Calculated properties

compound	space group	system	theory	remark	result
Cs₃Cl₂I	P3̄m1	-	HSEsol	-	calculated electronic band gap 4.77 eV
W₂Ni	I4/mcm	-	PBEsol	-	density of states N(E) averaged over approximately E_F ± 0.4 eV 0.918 states/eV per atom
Cd₂ZnSTe₂	Cm	-	PBEsol	-	lowest q = 0 optical phonon frequency ν_opt (minus sign if imaginary) 40.78 cm^-1; κ_l,avg (300 K) 5.362 W/(m·K); average lattice thermal conductivity of the isotopically pure crystal at room temperature 5.475 W/(m·K)
La₃SnP₄	Pm3̄m	-	HLE17	doubtful	density of states N(E) averaged over approximately E_F ± 0.4 eV 0.285 states/eV per atom
Hg₂Zn₄S₃Se₃	P3m1	-1% uniaxial deformation along [0001]	LDA	-	cell volume per atom 21.9 Å^3/atom
Ag₂B₂SSe₃	C2	-	TM	-	calculated electronic band gap 1.59 eV
LiIrSe₂	R3̄m	(112̄0)-plane biaxial strain: -3%	WC	-	cell volume per atom 17.6 Å^3/atom
Nb₄Ni	Fmmm	-	PBEsol	-	density of states N(E) averaged over approximately E_F ± 0.2 eV 0.984 states/eV per atom
Mg₂ZnHg₃Se₃Te₃	Cm	-	HSE06	-	lowest q = 0 optical phonon frequency ν_opt (minus sign if imaginary) 29.31 cm^-1
Pb3CGe2	I-4m2	-	MACE-MPA-0 (machine-learned potential)	-	bulk modulus K 46 GPa
TaSi₄C₄Sn	P3m1	-	r2SCAN-L	-	cell volume per atom 12.9 Å^3/atom
InGa₆P₇	R3m	-	r2SCAN	-	lowest q = 0 optical phonon frequency ν_opt (minus sign if imaginary) 42.02 cm^-1